Computed values

HSE06 hybrid DFT gives the Ca_Pt defect (site 1 of 3) in PtS (platinum(II) sulfide) (space group P42/m) (sublattice concentration 1/16) (remark: doubtful: it includes the strain energy of another functional's geometry) a ΔE_sub of -1.45 eV.
r2SCAN meta-GGA gives a vanadium-for-Ti substitution in Li2Ag2TiS4 (space group I-42m) (sublattice concentration 1/4) a net μ_spin per cell of 1 μB and a largest single-site spin moment (m_max) of 0.971 μB.